Calculated properties

Formula	Space group	Method	Incompressibility [GPa]
Co2CaP2	I4/mmm	r²SCAN	99